DFT results

Formula, Space group, Functional, Remark, E_form [eV atom⁻¹]
MgAl2Se4, I-4, r²SCAN, -, -1.17
RbCsO, F-43m, r²SCAN, -, -1.07
Sn2Pb3S2Te3, Cm, rVV10, doubtful: it includes the strain energy of another functional's geometry, -0.43
Hf3TiRh4P4, P-43m, PBEsol, -, -1.02
WReSSe3, Pmn2_1, rVV10, -, -0.36
CuPd2Sn, Fm-3m, PBEsol, -, -0.42
V2TaMoSi4, Pmm2, TPSS, -, -0.32
Mg3SnTe4, I-42m, HSE06, -, -0.75
YZrSb2, R-3m, LDA, -, -0.94
CdGaSbSe, R3m, RPA@r2SCAN, -, -0.47
HfZrTiTe6, P3m1, vdW-DF3-opt2, -, -0.82
ZrZnGa2, P4/mmm, SevenNet-l3i5 (machine-learned potential), -, -0.50
Pt4Pd6LiCu, I4/mmm, BEEF-vdW, -, -0.11
HfZr2Ag, P4/mmm, LDA, -, -0.12
Ag2TlBiCl6, R3, r²SCAN, -, -0.96
PbMoF6, R-3, r²SCAN, doubtful: it relaxed to a cell whose proportions differ from the given one's by over 8%, -2.64
KNaCaSn, F-43m, PET-OMat-S (machine-learned potential), -, -0.26
HgMgC4N4S4, I-4, PBEsol, -, -0.01
BaHfAs2, R-3m, HSE06, -, -1.24
Ag2RhCu, P4mm, HSE06, doubtful: it includes the strain energy of another functional's geometry, 0.12
CaYIr2Rh2, Imm2, r²SCAN, -, -0.68
SrCaSn2N4, P4mm, PET-OMAD-S (machine-learned potential), -, -0.38
SrMoIr, P4/nmm, PET-OMAD-S (machine-learned potential), -, -0.02
Na3PSe4, Pmn2_1, HSE06, -, -0.80